Simulation summary

| Compound | Case | Theory | Remark | Result |
|---|---|---|---|---|
| the reaction Ni(CH2CHCH2)(Cp)* → Ni(cyclo[CCHCHCHCH])(CH2CHCH2)* + H* on Ni-terminated δ-Ni2Si(100) (axes b < a < c) precovered with 2.9 N(CH3)2 per nm² | 1.05 nm² cell | harmonic transition-state theory on optB88-vdW//rev-vdW-DF2 | the same calculation in rev-vdW-DF2 missed its lab check on clean surfaces' barriers; the layer rearranges into a higher form than its reference, and a lower one may exist; an adsorbate's ring lies on the surface, and has nearly left its metal; may be too fast, as any rise to the separated fragments isn't counted | log10 of the forward rate constant in s⁻¹ (200 °C) 6.4; log10 of the forward rate constant in s⁻¹ (300 °C) 7.8; log10 of the forward rate constant in s⁻¹ (400 °C) 8.8 |
| reaction Ir(Me-amd)(CO)2* → Ir(Me-amd)(CO)* + CO* on Ir(111) precovered with 6.2 CH3 per nm² | 1.61 nm² cell, Me-amd: N,N'-dimethylacetamidinate | harmonic transition-state theory on r²SCAN+rVV10//rev-vdW-DF2 | the same calculation in rev-vdW-DF2 missed its lab check on clean surfaces' barriers; may be too fast, as any rise to the separated fragments isn't counted | log10 of the forward rate constant in s⁻¹ (200 °C) 10.1; log10 of the forward rate constant in s⁻¹ (300 °C) 10.7; log10 of the forward rate constant in s⁻¹ (400 °C) 11.2; log10 of the reaction probability per collision from the gas (300 °C, if the layer doesn't block it) 0.0 |
| reaction Ti(N(CH3)2)2Cl2* → Ti(CH3NCH2)(N(CH3)2)Cl2* + H* on Si-terminated C49-TiSi2(021) (axes a < c < b) | - | harmonic transition-state theory on RPBE//rev-vdW-DF2 | the barrier may be too low, as DFT didn't follow the whole path; the reactant is unbound in this method, so this means little | log10 of the forward rate constant in s⁻¹ (200 °C) 2.9; log10 of the forward rate constant in s⁻¹ (300 °C) 4.6; log10 of the forward rate constant in s⁻¹ (400 °C) 5.8 |
| the reaction (CH3)3CNH2* → CH3C(CH2)(CH3)NH2* + H* on Rh(111) precovered with 1.9 (Cp) per nm² | 1.57 nm² cell | harmonic transition-state theory on r²SCAN+rVV10//rev-vdW-DF2 | the same calculation in rev-vdW-DF2 missed its lab check on clean surfaces' barriers; the slab's lower magnetic state isn't used; may be too fast, as any rise to the separated fragments isn't counted | log10 of the forward rate constant in s⁻¹ (200 °C) 5.7; log10 of the forward rate constant in s⁻¹ (300 °C) 6.9; log10 of the forward rate constant in s⁻¹ (400 °C) 7.7 |
| Si3H8* dissociation to SiH3SiH2SiH2* + H* on the (112) face of Si-terminated tetragonal MoSi2 carrying 4.0 PF3 per nm² | in-plane cell area 1.24 nm² | harmonic transition-state theory on optB88-vdW//rev-vdW-DF2 | the same calculation in rev-vdW-DF2 missed its lab check on clean surfaces' barriers; the surface itself rearranges; the layer rearranges into a lower form than its reference; an adsorbed state may be short-lived; the layer has a lower arrangement that the search missed; counts from the reactant's rearranged layer; the top may be too high, as its layer is in a higher form than the reactant's; the search may have missed a lower arrangement of the layer | log10 of the forward rate constant in s⁻¹ (200 °C) 7.2; log10 of the forward rate constant in s⁻¹ (300 °C) 8.0; log10 of the forward rate constant in s⁻¹ (400 °C) 8.6 |
| reaction Mo(CH2CHCH2)Cp(CO)2* → Mo(CH2CHCH2)Cp(CO)* + CO* on Mo(321) precovered with 10.8 H per nm² | in-plane cell area 1.67 nm² | harmonic transition-state theory on r²SCAN+rVV10//rev-vdW-DF2 | the same calculation in rev-vdW-DF2 missed its lab check on clean surfaces' barriers; an adsorbate's ring lies on the surface, and has nearly left its metal; the saddle has no imaginary mode on a rigid slab; may be too fast, as any rise to the separated fragments isn't counted | log10 of the forward rate constant in s⁻¹ (200 °C) 8.8; log10 of the forward rate constant in s⁻¹ (300 °C) 9.7; log10 of the forward rate constant in s⁻¹ (400 °C) 10.3 |
| H loss from BHN(C(CH3)(NCH3))(CH3)* to give BN(C(CH3)(NCH3))(CH3)* + H* on the Ru(10-11) facet | - | harmonic transition-state theory on rev-vdW-DF2 | this method missed its lab check on barriers | log10 of the forward rate constant in s⁻¹ (200 °C) 12.7; log10 of the forward rate constant in s⁻¹ (300 °C) 12.8; log10 of the forward rate constant in s⁻¹ (400 °C) 12.8; log10 of the backward rate constant in s⁻¹ (300 °C, per site at unit coverages) 7.4 |
| H loss from SiH2Cl2* to give SiHCl2* and H* on the Si-terminated (10-12) facet of TaSi2 already carrying 17.7 Ta adatoms per nm² | in-plane cell area 1.53 nm² | harmonic transition-state theory on RPBE//rev-vdW-DF2 | the surface itself rearranges; an adsorbed state may be short-lived; it may split as it lands; the layer has a lower arrangement that the search missed; the barrier may be far too high, as the path may not begin at the reactant's lowest pose; the saddle is mainly another motion than the bond's breaking; further bonds break past the saddle | log10 of the forward rate constant in s⁻¹ (200 °C) -16.8; log10 of the forward rate constant in s⁻¹ (300 °C) -11.4; log10 of the forward rate constant in s⁻¹ (400 °C) -7.6 |
| the reaction CH2CCH2* → CH2CCH* + H* on Al-terminated NiAl(100) | - | harmonic transition-state theory on RPBE//rev-vdW-DF2 | - | log10 of the forward rate constant in s⁻¹ (200 °C) 2.6; log10 of the forward rate constant in s⁻¹ (300 °C) 4.4; log10 of the forward rate constant in s⁻¹ (400 °C) 5.7; log10 of the backward rate constant in s⁻¹ (300 °C, per site at unit coverages) 2.5; log10 of the reaction probability per collision from the gas (300 °C) 0.0 |
| the reaction Si3H8* + F* → SiH3SiH2SiH2* + HF* on Si-terminated NbSi2(10-12) precovered with 16.3 F per nm² | 1.53 nm² cell | harmonic transition-state theory on r²SCAN+rVV10//rev-vdW-DF2 | the same calculation in rev-vdW-DF2 missed its lab check on clean surfaces' barriers; the surface itself rearranges; the layer rearranges into a lower form than its reference; it may split as it lands; the layer rearranges into a higher form than its reference, and a lower one may exist; the layer has a lower arrangement that the search missed; may include a further rebuilding of the surface | log10 of the forward rate constant in s⁻¹ (200 °C, per site at unit coverages) -7.0; log10 of the forward rate constant in s⁻¹ (300 °C, per site at unit coverages) -3.7; log10 of the forward rate constant in s⁻¹ (400 °C, per site at unit coverages) -1.4 |
| reaction Al(CH3)* → Al* + CH3* on Al/Rh-terminated RhAl(110) precovered with 15.8 Al per nm² | in-plane cell area 1.01 nm² | harmonic transition-state theory on rev-vdW-DF2 | this method missed its lab check on clean surfaces' barriers; the surface itself rearranges | log10 of the forward rate constant in s⁻¹ (200 °C) 3.2; log10 of the forward rate constant in s⁻¹ (300 °C) 4.8; log10 of the forward rate constant in s⁻¹ (400 °C) 5.9; log10 of the backward rate constant in s⁻¹ (300 °C, per site at unit coverages) 7.3 |
| reaction NiO(iPr-dad)* → NiO* + iPr-dad* on Ni(111) | iPr-dad: 1,4-diisopropyl-1,4-diazabutadiene | harmonic transition-state theory on RPBE//rev-vdW-DF2 | - | log10 of the forward rate constant in s⁻¹ (200 °C) -1.1; log10 of the forward rate constant in s⁻¹ (300 °C) 1.4; log10 of the forward rate constant in s⁻¹ (400 °C) 3.1; log10 of the backward rate constant in s⁻¹ (300 °C, per site at unit coverages) 8.5 |